DFT-r2SCAN predicts that (La, V) co-doped monoclinic HfO₂ (P21/c) with 3.12% La and 3.12% V on the cation sites (fully relaxed Hf₃₀LaVO₆₄ supercell, one special quasi-random structure) has a mean static permittivity (at fixed strain) of 20.0, a lowest principal static permittivity (at fixed strain) of 15.8, a middle principal static permittivity (at fixed strain) of 20.8 and a highest principal static permittivity (at fixed strain) of 23.4.
B3LYP-D4/C-PCM with 12 explicit outer waters gives [Pb(NH₃)₂(H₂O)₃]²⁺ in aqueous solution (square-pyramidal geometry, spin singlet) a mean bond length from Pb to ammonia of 2.498 Å, a mean bond length from Pb to water of 2.682 Å, a number of hydrogen bonds donated to the outer waters of 8 and a number of hydrogen bonds accepted from the outer waters of 1.
ωB97M-V//ωB97X-D3(BJ) gives the gas-phase reaction MoO₂(OH)Cl + H₂O → MoO₂(OH)₂ + HCl (remark: this method missed its lab check on transition metals' reaction enthalpies) a reaction enthalpy at 298 K of 21.9 kJ/mol, a Gibbs energy of reaction at 100 °C and 1 bar of 25.8 kJ/mol, a Gibbs energy of reaction at 200 °C and 1 bar of 26.6 kJ/mol, a Gibbs energy of reaction at 300 °C and 1 bar of 27.3 kJ/mol and a Gibbs energy of reaction at 400 °C and 1 bar of 27.8 kJ/mol.
DFT-HSE06 gives Auᵢ in wurtzite GaN (charge 0, spin 1/2, about C1 symmetry, nucleus: Ga with 4 N at 1.93 to 1.96 Å, 3.46 Å from the atom with the most spin) (remark: the isotropic part lacks core polarization) an isotropic ⁶⁹Ga hyperfine coupling a of 91.9 MHz and an axial ⁶⁹Ga hyperfine coupling b (A∥ = a + 2b) of 4.34 MHz.
DFT-HSE06 gives the (Al_{Zr} + Ti_{Hf}) complex in ordered Hf₀.₅Zr₀.₅O₂ (space group Pc) (polar orthorhombic phase, Hf and Zr in alternate (001) planes, charge 0, spin 1/2, about C1 symmetry, nucleus: Zr with 7 O at 2.03 to 2.30 Å, 3.69 Å from the atom with the most spin) (remark: a lower, rearranged state exists) a net spin on the atom (in its Voronoi cell) of -0.001 electrons and a net d spin on the atom (in its PAW sphere) of -0.001 electrons.
DFT-r2SCAN predicts that N on O's site near the interface of amorphous Al2O3 on amorphous InGa3Zn2O8 (0.2 Å into the amorphous InGa3Zn2O8 from interface 1, at a site bonded to 1 Al + 1 Ga + 1 Zn, Fermi level at the VBM of amorphous InGa3Zn2O8, against N2 molecules and O2 molecules) (remark: one site in one model; a nearby site is lower; a lower state of another sort isn't counted; includes a wider rearrangement of the stack; not converged with the cell's size; an unsure charge correction; its depth differs with its charge; not checked against measurements) has a formation energy (charge +5) of 0.94 eV.
r2SCAN+rVV10//rev-vdW-DF2 gives the reaction Ti(N(CH3)2)2Cl2* → Ti(N(CH3)2)2Cl* + Cl* on Si-terminated C54-TiSi2(111) precovered with 8.8 Si per nm² (in-plane cell area 1.36 nm²) (remark: the same calculation in rev-vdW-DF2 missed its lab check on clean surfaces' barriers; DFT didn't follow the whole path) an activation barrier from the adsorbed reactant of 0.72 eV and an energy of the transition state relative to the gas-phase reactant of -0.28 eV.
DFT-HSE06 gives the (N_{O} + Sc_{Hf}) complex in o-HfO₂ (space group Pca2₁) (charge +1, spin 1/2, on the O site with 3 Hf at a mean 2.10 Å, about C1 symmetry, nucleus: O with 4 Hf at 2.12 to 2.29 Å, 2.5 Å from the atom with the most spin) (remark: the electron may be partly the host's own) a principal ¹⁷O hyperfine value (smallest in size) of -3.71 MHz, a principal ¹⁷O hyperfine value (middle in size) of -3.79 MHz, a principal ¹⁷O hyperfine value (largest in size) of -12.6 MHz and a core-polarization part of the isotropic ¹⁷O hyperfine coupling of 2.05 MHz.
DFT-PBEsol predicts that the band of the Si-H stretch of SiH bonded to two Si and Sn (one mode per cell) at the reacting site after the step H* + H* → H2(g) (at neighbouring atoms of two dimers in one row (Si-H and Sn-H)) on (2×1) phase of H-covered Si(001) (in-plane cell area of 2.4 nm²) (remark: not checked against measurements; the product may have lower forms) has an infrared intensity (per cell, field normal to the surface) of 13 km/mol.
DFT-HSE06 gives near-interfacial F_i defect in an a-Al₂O₃/a-InGaZnO₄ stack (d = 6.3 Å into a-InGaZnO₄ (interface 2), coordination 2 In for charge +1 and 2 In + 1 Zn for charge -1) (remark: one site in one model; a metastable level; involves a charge at which the stack's own anions bond to each other; this method missed its lab check) a transition level above valence band of amorphous InGaZnO4 (+1/0) of 1.98 eV, a transition level below conduction band of amorphous InGaZnO4 (+1/0) of 0.65 eV, a transition level above valence band of amorphous Al2O3 (+1/0) of 1.91 eV and a transition level below conduction band of amorphous Al2O3 (+1/0) of 3.53 eV.
r2SCAN+rVV10 gives CH4 adsorbed on bare TaC(100) (coverage 0.78 per nm², intact) a shortest nonbonded distance from adsorbate H to surface Ta of 2.73 Å and a largest change in C-H bond length on adsorption of 0.005 Å.
DFT-r2SCAN gives interstitial H near the interface of SiO₂ with the polar 4H-SiC faces, (0001) and (000-1) (4.1 Å into the amorphous SiO2 from interface 2, the C face, (000-1), of 4H-SiC against SiO2, bonded to 1 O at charge +1, bonded to 1 Si at charge -1, Fermi level at the VBM of 4H-SiC, against H2 molecules) (remark: one site in one model; its depth differs with its charge; not checked against measurements) a formation energy (charge +1) of -0.96 eV.
DFT-r2SCAN predicts that an O atom (bonded to 2 Ga and 1 Zn; 2.79 Å from the defect) at an O vacancy with one H 2.2 Å away (charge -1; as H on metal; the missing O was bonded to 2 Ga and 1 Zn; the metals nearest to the vacant site are Ga at 1.2 Å, Zn at 1.9 Å, Ga at 2.4 Å, Ga at 2.7 Å and Zn at 3.1 Å) in amorphous oxide of Ga and Zn in the atomic ratio 2:1 (remark: not checked against measurements; a learned potential made the glass; metals trap two of the electrons; without the cell's charged background, about 0.2 eV higher per unit of positive charge; with the core hole its sign may differ) has an initial-state O 1s binding-energy shift (relative to its element's mean in the defect-free film) of 0.13 eV and an initial-state O 1s binding-energy shift (relative to the same atom without the defect) of 0.16 eV.
DFT-r2SCAN predicts that the (Si_{C} + Si_{C}) complex in 4H-SiC (4H polytype, charge +2, Cs symmetry, local vibrational mode: the 2nd highest of 3, mostly of atoms other than the defect's Si, in a phonon gap) (remark: its lab check passed, but had no case like this) has an isotope shift of the harmonic wavenumber (³⁰Si in place of ²⁸Si at the defect's Si) of -2.1 cm-1.
PBEsol on HSE06 geometries gives the (Al_{C} + N_{C}) complex in cubic C (space group Fd3̄m) (charge -1, spin 1/2, about Cs symmetry, nucleus: C with 4 C at 1.53 to 1.55 Å, 2.36 Å from the atom with the most spin) an isotropic ¹³C hyperfine coupling a of 20.0 MHz, an axial ¹³C hyperfine coupling b (A∥ = a + 2b) of 1.28 MHz and a net spin on the atom (in its Voronoi cell) of 0.016 electrons.
r2SCAN+rVV10 predicts that a single Sc atom adsorbed on a suspended 2H-MoTe₂ monolayer (remark: the same atoms are lower as another defect; not checked against measurements) has a binding energy of the free neutral atom to the sheet (positive if bound) of 1.87 eV.
r2SCAN on r2SCAN+rVV10 geometries predicts that a C atom (in C5O5W; bonded to O and W, and to Ir of the surface; one of 2 alike) of the adsorbed product of the step W(CO)6 → W(CO)5* + CO* on pristine iridium (111) substrate (surface coverage 0.98 nm⁻²) (remark: the product may have lower forms) has a Bader charge of C (ground state) of 0.76 e, a Bader charge of C (with the core hole, counting its charge) of 0.09 e and an adsorbate's gain of Bader electrons with the core hole (which overstates the charge transfer) of 1.02.
DFT-r2SCAN gives an In atom (with a share of the trapped electrons; neighbours O at 2.10, 2.18 and 2.26 Å; nearest metal In at 2.85 Å; 2.63 Å from the defect) at interstitial H (charge -1; as a hydroxyl; nearest metals In at 2.6 Å, In at 2.7 Å, In at 2.8 Å, In at 3.5 Å and In at 3.6 Å) in In₂O₃ (amorphous) (remark: a learned potential made the glass; the structure isn't a minimum in HSE06; it may ionize in a larger cell; metals trap two of the electrons, and in HSE06 such forms are almost never as stable as charge +1; includes a lasting rearrangement of the glass) a gain of s electrons in the atom's sphere (relative to the same atom without the defect) of 0.19.
DFT-r2SCAN predicts that the (Ga_{Al} + Oᵢ) complex in alpha-Al₂O₃ (space group R3̄c) (global-minimum configuration found for each charge state) (remark: the supercell may bias an open shell's anisotropy; not checked against measurements) has a slope of the formation energy with tensile biaxial strain in the (001) plane (charge +1, Fermi level at the valence band top) of -253 meV/%, a slope of the formation energy with tensile strain under uniaxial stress along [100] (charge +1, Fermi level at the valence band top, minimum over orientations) of -137 meV/% and a slope of the formation energy with tensile strain under uniaxial stress along [100] (charge +1, Fermi level at the valence band top, maximum over orientations) of -59 meV/%.
DFT-PBEsol gives random substitution of aluminum by tin in cubic NiAl (space group Pm3̄m) (concentration 12% on the aluminum sublattice, 6.1 per 100 sites overall) a root-mean-square displacement of the atoms from their lattice sites of 0.08 Å and a largest principal strain against the perfect crystal at equal volume (in any cell, uncertain by up to 2 points) of 0.3 %.
LAK on r2SCAN geometries gives an In atom (bonded to 6 O; 3.44 Å from the defect) at an O vacancy holding one H (charge -1; as H on metal; the missing O was bonded to 2 In and 2 Zn; nearest metals Zn at 1.9 Å, In at 2.2 Å, In at 2.3 Å, Zn at 2.3 Å and Zn at 3.0 Å) in a-InGaZnO (In:Ga:Zn = 3:1:1) (remark: such values missed their lab check, which had only other elements; a learned potential made the glass; it may ionize in a larger cell; metals trap two of the electrons, and in HSE06 such forms are almost never as stable as charge +1) a quadrupole coupling C_Q of ¹¹⁵In of -252 MHz.
a mean-field microkinetic model on rev-vdW-DF2 (worse than guessing on published processes) gives thermal ALD of IrAl on Al/Ir-terminated IrAl(110) from Ir(acac)3, then Al(N(CH3)2)3, then H2 (doses: 10 Pa for 2 s then 100 Pa for 10 s then 100 Pa for 10 s, with 5 s purges, acac: acetylacetonate) (remark: this model missed its lab check; the model has no sink for the precursor's carbon, so any that stays limits growth; no growth of IrAl, with solid AlN favoured; that may be false, as this functional puts deposition too far uphill; not yet steady) a net Al growth per cycle (200 °C) of 0.030 atoms/nm².
PBEsol ΔSCF on r2SCAN+rVV10 geometries gives an N atom (in C9H17N2Zr; bonded to 2 C and Zr, and to Mo of the surface) of reacted ZrCp(NMe2)3 (split into C9H17N2Zr (on Mo and O) and C2H6N (on Mo)) on O-covered Mo(110) (0.50 ML, threefold sites, 2×1) (surface coverage 0.89 nm⁻²) (remark: not checked against measurements; other products may be lower) a core-level N 1s binding-energy shift (relative to N bonded to 2 C and Zr in gaseous ZrCp(NMe2)3, a mean over 3 such atoms, after adding the adsorbate-free surface's work function) of 0.56 eV.
PBEsol on r2SCAN geometries predicts that vacancy-mediated Sn diffusion in hexagonal NbN (space group P6̄m2) (occupying the N lattice site, associated with a missing N atom) (remark: not checked against measurements) has a solute-vacancy binding energy (positive if they attract) of 0.50 eV.